AgI₃Na₂ (#12)
functional: HSE06
calculated band-gap energy: 3.36 eV

Cu₄Pd₅ (#139), (101)-oriented surface, t_film = 10.1 Å
functional: r²SCAN
mean density of states in a window of roughly ±0.2 eV centred on EF: 0.862 states/eV per atom

GeSi₃ (#122), (110)-oriented surface, H-terminated 15.5 Å slab
functional: HSEsol+SOC
electron affinity (EA): 3.49 eV

HgTe₃Zn₂ (#5), silver-for-mercury substitution, 1 out of 4
functional: PBEsol
substitutional energy: 0.44 eV

HfZrSiGeO8 (I-4m2)
functional: optB88-vdW
hole effective mass mh* harmonically averaged over directions: 2.610 m₀

AsHfP (#129), scandium-for-hafnium substitution, 1 out of 8
functional: HSE06
mean density of states in a window of roughly ±0.4 eV centred on EF: 0.275 states/eV per atom

Ge₂LaNiZn (#119)
functional: r²SCAN
average volume per atom: 18.2 Å3/atom

Ag₄AuIn (#65), (100)-oriented surface, t_film = 4.1 Å
functional: BEEF-vdW
remark: doubtful: the k-mesh, or the interpolation on it, may be too coarse
work function φ: 4.38 eV

Cl₈KRb₃ (#1)
functional: PET-MAD-S 1.6 (machine-learned potential)
Hill-averaged shear modulus GH: 4.53 GPa
E_VRH: 12.09 GPa
ω_max(Γ) of the simulation cell: 389.3 1/cm
energy of mixing ΔE_mix (reference states: KCl₂ and RbCl₂, both in space group C2/m): 3.002 meV atom⁻¹
ν_VRH: 0.333
polycrystalline longitudinal sound velocity: 2.813 km/s

CaSiZn (#194), neutral vacancy on the silicon sublattice, 54-atom host supercell
functional: HSE06
mean density of states in a window of roughly ±0.4 eV centred on EF: 0.263 states/eV per atom

YScRhPt (P4mm), neutral Sc-on-Y antisite, 32-atom cell, from the pure elements
functional: PBEsol
formation enthalpy: -0.13 eV

Mn₃O₄Rb₂ (#2), zinc-for-manganese substitution (site 2 of 2), 1 out of 12
functional: HSE06
remark: not the ground state
a-axis length: 6.001 angstrom
unit cell dimension b: 6.651 angstrom
c: 8.495 angstrom
average distance from the impurity site to the 4 nearest atoms: 2.002 angstrom
change in cell volume per atom: -0.918 %

Na₂O₃S (#147)
functional: HISS
calculated largest gap near EF: 7.196 eV
calculated ε(lowest unoccupied) − ε(highest occupied): 7.196 eV

Ir₂Ni (#139), (001)-oriented surface, t_film = 5.4 Å
functional: PBEsol
surface energy γ: 3.31 J m-2

NiPSe3 (C2/m)
functional: HSE06
remark: not the ground state
calculated band-gap energy: 1.58 eV
observed: optical gap 1.2 eV

AgW₆, (110)-oriented slab, thickness ≈ 8 Å, indexed as {521} in the underlying cubic cell
functional: vdW-DF2
work function φ: 4.44 eV

BiNaSr (#189), (101̄0)-oriented surface, t_film = 14.4 Å
functional: WC
surface energy γ: 0.70 J m-2

AgCl (#160), neutral vacancy on the chlorine sublattice (site 2 of 3), 24-atom host supercell
functional: r²SCAN
avg. 1NN radial relaxation around the defect (+ outward, − inward): -0.773 angstrom
maximum atomic displacement in the host lattice: 1.123 angstrom

Al6As5Sb (R3), neutral As vacancy (site 3 of 3), 48-atom cell, from the pure elements
functional: MS2
remark: doubtful: it includes the strain energy of another functional's geometry
formation enthalpy: 4.18 eV

BaO₃PtSr (#12)
functional: AM05
remark: doubtful: it includes the strain energy of another functional's geometry
ΔEf: -2.09 eV/atom

CuNiO2, (100) film, about 7 Å thick (on the ordered crystal's own axes)
functional: r²SCAN
remark: doubtful
work function φ: 4.68 eV

Lu₂MoO₆ (#121), (101)-oriented surface, t_film = 11.6 Å
functional: PET-MAD-S 1.6 (machine-learned potential)
surface energy γ: 0.91 J m-2

At₂Bi₃LiO₄ (#38)
functional: r2SCAN+D3(BJ)
hole effective mass mh* harmonically averaged over directions: 0.568 m₀

MgCuP (F-43m), (110) surface, 8.2 Å film
functional: N12-SX
calculated min. direct gap: 1.215 eV